DFT results

Compound	Space group	System	Functional	Remark	Result
single W adatom on Cu(111) with Pd in a quarter of its top layer	-	-	r²SCAN+rVV10	not checked against measurements; the added element's arrangement is assumed	hopping diffusion barrier in the easiest direction 0.143 eV
TiN/o-Hf0.5Zr0.5O2/TiN stack in short circuit ((001)-oriented Pca2_1 film, Ti-terminated (111) electrodes)	-	8 cation planes thick, ordered alloy, rock-salt TiN strained to fit the film, abrupt single-domain model, polarization counted from cubic fluorite, with Ta in place of all the outermost cations and 1/2 O added for each outermost cation at its top interface, polarized away from the top interface	TASK on r²SCAN+rVV10 geometries	the same calculation in HSE06 missed its lab check; the film became distorted at an interface	electron barrier (interface that the polarization points away from) 1.57 eV; electron barrier (interface that the polarization points toward) 0.50 eV; hole barrier (interface that the polarization points away from) 3.73 eV; hole barrier (interface that the polarization points toward) 4.80 eV
(101)-oriented α-cristobalite SiO2 with 4.9 single surface silanol groups per square nanometer	-	etch step (*O)SiF3 + ClF3(g) → *OClF2 + SiF4(g) (ClF3 breaking the last Si-O back bond; once the site has reacted with 2 HF), computational cell spanning 1.63 nm² in the surface plane	HSE06-D3(BJ)//r²SCAN+rVV10	not checked against measurements	adsorption energy before reaction (negative if bound) -0.37 eV; reaction energy (from the separated reactants to the separated products) -0.01 eV; reaction energy (from the separated reactants to the separated products, at the best site found) -0.47 eV; reaction energy (from the separated reactants to the adsorbed products, before desorption) -0.22 eV
otherwise hydrogen-terminated Si(110) surface	-	band of the bend of SiH bonded to three Si (4 modes per cell) at the reacting site after the step SiH2Cl2(g) → SiH2Cl* + Cl* (at two bonded surface atoms (bare Si and bare Ge)), cell covering 1.3 square nanometres	rev-vdW-DF2	not checked against measurements; the product may have lower forms	infrared intensity (per cell, field normal to the surface) 1.4 km/mol
a-InGaZnO4 cooled at a rate of 270 × 10¹² K/s	-	O atom (of a hydroxyl; neighbours Zn at 1.97 Å (which has 4 O), Zn at 2.06 Å (4 O), Ga at 2.10 Å (5 O); H at 0.984 Å; 0.98 Å from the defect) at interstitial H (charge +1; as a hydroxyl; nearest metals Zn at 2.3 Å, Zn at 2.5 Å, Ga at 2.7 Å, Ga at 3.0 Å and In at 3.0 Å)	LAK on r²SCAN geometries	such values missed their lab check; a learned potential made the glass; the sign means little, as η is near 1	quadrupole coupling C_Q of ¹⁷O -4.53 MHz; field-gradient asymmetry η 0.77
single Hf atom adsorbed on Rh(110)	-	-	GGA-PBEsol	the adatom is metastable, as it's lower once it enters or rearranges the surface	energy change on exchange with a surface atom -0.433 eV
monoclinic HfO2	P2_1/c, monoclinic	complex formed by a substitutional Mg impurity at the Hf site and a substitutional Ti impurity at the Hf site, spin-1/2 center with charge -1 and roughly C1 symmetry	PBEsol on HSE06 geometries	this charge is never the stable one	net spin on all the Hf atoms -0.03 electrons; net spin on all the Mg atoms 0.00 electrons; net spin on all the O atoms 1.04 electrons; net spin on all the Ti atoms 0.00 electrons
cubic InP	F-43m, cubic	substitutional Si impurity at the In site, charge state +1	r²SCAN + T-matrix	not checked against measurements; the defect's scattering is probably a little low; a charged defect's resonance can depend on the cell's size	lowest resonant phonon-scattering frequency (sharp or broad, from the scattering phase shifts) 3.1 THz
a-In–Ga–Zn–O with cation ratio In:Ga:Zn = 4:1:1	-	In atom (bonded to 6 O at 2.10 to 2.25 Å), melt-quench model no. 6, without defects	r²SCAN with semicore states	such values missed their lab check, which had only other elements; a learned potential made the glass	quadrupole coupling C_Q of ¹¹⁵In 116 MHz
NiF2(110) surface	-	reaction Ni(PMe3)* + PMe3(g) → Ni(PMe3)2* at a top Ni atom (originally bonded to 5 F), simulation cell with a 1.20 nm² cross-section parallel to the surface	HSE06-D3(BJ)//r²SCAN+rVV10	not checked against measurements	reaction energy of the ligand's uptake 0.41 eV
h-BN	P63/mmc	Al on B's site next to B on N's site, at the measured lattice, charge -1, spin 1/2, about Cs symmetry, nucleus: B with 2 N at 1.46 Å and 1 B at 1.62 Å, 1.62 Å from the atom with the most spin, mean of 2 alike	PBEsol on HSE06 geometries	-	isotropic ¹¹B hyperfine coupling a -11.6 MHz; axial ¹¹B hyperfine coupling b (A∥ = a + 2b) 4.05 MHz; quadrupole coupling eQVzz/h of ¹¹B 4.02 MHz; net spin on the atom (in its Voronoi cell) 0.054 electrons
alpha-Al2O3	R-3c	Hf on Al's site next to a vacancy of Al, charge -3, spin 1/2, about C1 symmetry	DD-PBE0 on HSE06 geometries	-	net spin on all the Al atoms 0.04 electrons; net spin on all the Hf atoms 0.68 electrons; net spin on all the O atoms 0.29 electrons
interstitial O near the interface of SiO2 on the polar faces of 4H-SiC	-	3.1 Å into the amorphous SiO2 from interface 1, the Si face, (0001), of 4H-SiC against SiO2, bonded to 1 O + 1 Si at charge 0, bonded to 2 Si at charge -2	r²SCAN	one site in one model; the same calculation in HSE06 missed its lab check	transition level above valence band of 4H-SiC (0/-2) 0.86 eV
zinc-blende AlP	F-43m, cubic	substitutional Y impurity at the Al site, neutral charge state	r²SCAN + T-matrix	not checked against measurements	lowest resonant phonon-scattering frequency (sharp or broad, from the scattering phase shifts) 2.1 THz
CuCl(110) surface	-	ligand transfer Cl* + HI → I* + HCl, which hands I to a top Cu atom (originally bonded to 3 Cl), simulation cell with a 1.60 nm² cross-section parallel to the surface	rev-vdW-DF2//r²SCAN+rVV10	r2SCAN+rVV10 missed its lab check on barriers; a lower path may exist; the whole slab distorted, so it may not be the real surface	activation barrier (from the adsorbed state) 0.22 eV; transition-state energy (relative to the separated reactants) -0.16 eV; reverse barrier (from the adsorbed products) 0.06 eV
hydroxylated β-Ga2O3(010) surface with 5.8 terminal and 5.8 bridging OH groups per nm²	-	adsorbed product of the step O-H* + Ti(NMe2)4 → O-Ti(NMe2)3* + HNMe2, adsorbate coverage of 0.73 per nm²	r²SCAN on r²SCAN+rVV10 geometries	the product may have lower forms	shift of the vacuum level by the adsorbate (relative to the adsorbate-free surface) -0.52 eV
one Se atom on free-standing graphene with a divacancy whose 4 rim atoms each carry one H	-	-	rev-vdW-DF2 on r²SCAN+rVV10 geometries	r2SCAN+rVV10 missed the one such barrier measured; partly strain, at r2SCAN+rVV10's lattice constant	energy relative to the free atom (at the transition state for passing through) 0.60 eV
clean β-Si3N4(10-10) surface	-	O atom (in C5H7O2; bonded to C, and to Si of the surface; one of 2 alike) of reacted acetylacetone (enol) (split into C5H7O2 (on Si) and H (on N)), adsorbate coverage of 0.76 per nm²	r²SCAN+rVV10	other products may be lower	bond length O-C 1.31 Å; bond length O-Si (to the surface) 1.71 Å; height above the adsorbate-free surface's top heavy atom 2.0 Å
reaction Ru(dmpd)2* + O* → Ru(CH3C(CH2)CC(CH2)CH3)(dmpd)* + OH* on Ru(10-11)	-	dmpd: 2,4-dimethylpentadienyl	rev-vdW-DF2	this method puts whole depositions too far uphill; close to its periodic image, so may depend on the cell's size	reaction energy (each species adsorbed separately) -3.06 eV
pristine (10-10) face of AlN	-	ordered monolayer of the amine C12H27N (R-NH2 → RNH2*, R = dodecyl), areal density 3.24 nm⁻², 1-molecule supercell	r²SCAN+rVV10 on rev-vdW-DF2 geometries	this kind of calculation missed its lab check; such changes were mostly too negative; protons moved, so the layer isn't quite the equation's product	change in work function on coating (the step in the vacuum level, with no band bending) -0.33 eV
surface reaction MoF5(a) → MoF4(a) + F(a) on the Si termination of Mo3Si(110) in the presence of 17.7 preadsorbed Si atoms per nm²	-	1.35 nm² of surface per periodic cell	harmonic transition-state theory on r²SCAN+rVV10//rev-vdW-DF2	the same calculation in rev-vdW-DF2 missed its lab check on clean surfaces' barriers; the barrier may be too high, as the path starts above the reactants' lowest state; the surface itself rearranges; the search may have missed a lower arrangement of the layer; the barrier may be too low, as DFT didn't follow the whole path	log10 of the reaction probability per collision from the gas (300 °C) 0.0
Ir(111) surface with a 1/4 ML (2×2) oxygen overlayer in fcc hollow sites	-	Br atom (in Br2Si; bonded to Si) of reacted SiBr4 (split into Br2Si (on Ir and O) and 2 × Br (on Ir)), adsorbate coverage of 0.98 per nm²	PBEsol ΔSCF on r²SCAN+rVV10 geometries	not checked against measurements; other products may be lower	core-level Br 3d5/2 binding-energy shift (relative to Br bonded to Si in gaseous SiBr4, after adding the adsorbate-free surface's work function) -1.85 eV
zinc-blende GaAs	-	complex formed by a substitutional Si impurity at the Ga site and a Ga vacancy, charge 0, spin 1, about C1 symmetry, nucleus: Ga with 4 As at 2.45 to 2.47 Å, 2.45 Å from the atom with the most spin	DD-PBE0 on HSE06 geometries	the ground state is unsure	net spin on the atom (in its Voronoi cell) 0.016 electrons
c-In2O3	-	complex formed by a substitutional Mg impurity at the In site and a substitutional W impurity at the In site, charge +2, on the In site with 6 O at 2.18 Å and the In site with 6 O at 2.13 to 2.23 Å, atom: O with 1 W at 1.85 Å and 2 In at 2.29 to 2.42 Å, 1.9 Å from the defect	r²SCAN ΔSCF	such values missed their lab check	core-level O 1s binding-energy shift (relative to the perfect crystal) 1.58 eV; initial-state part of the O 1s shift (relative to the perfect crystal) 1.69 eV; final-state (screening) part of the O 1s shift (relative to the perfect crystal) -0.11 eV
bare (111)-oriented Al	-	band of the antisymmetric N-C stretch of CH3 bonded to N (one mode per cell) at the reacting site after the step SiMe3(NMe2) → SiMe3* + NMe2*, cell covering 1.1 square nanometres	r²SCAN+rVV10	such values missed their lab check in r2SCAN+rVV10; the product may have lower forms	harmonic wavenumber 1162 cm-1; harmonic wavenumber with D in place of H 1157 cm-1
surface-fluorinated monoclinic ZrO2(-111) (F coverage: 18.0 atoms/nm²)	-	reaction Zr* + 4 F* + CH3COOH(g) → Zr vacancy + ZrF3(CH3COO)(g) + HF(g) at a top Zr atom (originally bonded to 6 F; already out on the surface, 6.4 Å from its lattice site), reconstructed surface, 1.33 nm² cell	HSE06-D3(BJ)//r²SCAN+rVV10	r2SCAN+rVV10 missed its lab check on which materials etch; the surface has many rebuilt forms, and lower ones may exist; the surface is metastable, as it has a lower form	overall reaction energy per atom removed 2.57 eV
B(CH2)(CH3)2 + HCl abstraction channel of the gas-phase Cl + B(CH3)3 reaction	-	-	transition-state theory with Eckart tunneling on PW6B95-D3(BJ)//ωB97X-D3(BJ)	a lower saddle may exist; overstated, as the saddle lies below the reactants	log10 of the rate constant in cm³ molecule⁻¹ s⁻¹ (100 °C, high-pressure limit) -9.3; log10 of the rate constant in cm³ molecule⁻¹ s⁻¹ (200 °C, high-pressure limit) -9.4; log10 of the rate constant in cm³ molecule⁻¹ s⁻¹ (300 °C, high-pressure limit) -9.5; log10 of the rate constant in cm³ molecule⁻¹ s⁻¹ (400 °C, high-pressure limit) -9.6
Al2O3/GaN(0001)	-	O atom (bonded to 3 Al at 1.79 to 1.99 Å; 2.6 Å from the defect's centre; 1.6 Å into the amorphous Al2O3 from the interface at the N face (000-1) of GaN) at interstitial H (charge -1; 3.2 Å into the amorphous Al2O3 from the interface at the N face (000-1) of GaN) in a stack	PBEsol ΔSCF on HSE06 geometries	atoms' shifts narrowly missed their lab check; one small model of the interface; the glass has partly ordered; includes a wider rearrangement of the stack	core-level O 1s binding-energy shift (relative to the same atom without the defect) -0.76 eV; initial-state part of the O 1s shift (relative to the same atom without the defect) -0.78 eV; final-state (screening) part of the O 1s shift (relative to the same atom without the defect) 0.02 eV
hydroxylated hexagonal La2O3(0001), with 10.0 OH per nm²	-	reaction O-La(iPrCp)2* + H2O → O-La(iPrCp)(OH)* + iPrCpH (co-reactant's ligand exchange; following O-H* + La(iPrCp)3 → O-La(iPrCp)2* + iPrCpH; the grafted La is bonded to one O and two OH of the surface), 1.20 nm² cell	transition-state theory on HSE06-D3(BJ)//r²SCAN+rVV10	r2SCAN+rVV10 missed its lab check on barriers; the barrier may be largely the molecule's release from another site; the products lie above the transition state	log10 of the rate of crossing the barrier in s⁻¹ (from the gas at 1 Torr, per free site, 100 °C) 0.9; log10 of the rate of crossing the barrier in s⁻¹ (from the gas at 1 Torr, per free site, 200 °C) 1.2; log10 of the rate of crossing the barrier in s⁻¹ (from the gas at 1 Torr, per free site, 300 °C) 1.4; log10 of the rate of crossing the barrier in s⁻¹ (from the gas at 1 Torr, per free site, 400 °C) 1.6; log10 of the rate constant of crossing the barrier in s⁻¹ (from the adsorbed state, 100 °C) 2.8; log10 of the rate constant of crossing the barrier in s⁻¹ (from the adsorbed state, 200 °C) 4.9
aqueous [Ti(C3H2O4)2(OH)(H2O)]⁻	-	octahedral, singlet, ligand bound by 4 carboxyl O; ligand, in any protonation state: malonate	B3LYP-D4/C-PCM with no outer waters	-	O-H bond length of the most positive H 0.971 Å; zero-point energy 385.3 kJ/mol; coordination number of Ti 6
bare (110)-oriented Mo	-	band of the C-H stretch of CH3 bonded to N (the higher in wavenumber of 2 such; 2 modes per cell) at the reacting site before the step NMe2* + H* → HNMe2 (earlier: HNMe2 dissociates at a bond to H), cell covering 1.1 square nanometres	GGA-PBEsol	such values missed their lab check in r2SCAN+rVV10	harmonic wavenumber (intensity-weighted mean) 2909 cm-1
indium gallium oxide (amorphous, 1 In per 5 Ga)	-	H atom (of a hydroxyl; nearest O at 0.981 and 1.75 Å; its O has Ga at 2.00 Å (which has 5 O), In at 2.17 Å (6 O), In at 2.43 Å (5 O)) at an O vacancy holding two H (charge +2; as one H on metal and a hydroxyl; the missing O was bonded to 3 Ga; nearest metals Ga at 1.9 Å, Ga at 2.2 Å, Ga at 2.3 Å, In at 3.5 Å and Ga at 3.7 Å)	r²SCAN	such values missed their lab check, which had only other elements; a learned potential made the glass	quadrupole coupling C_Q of ²H 0.237 MHz; field-gradient asymmetry η 0.13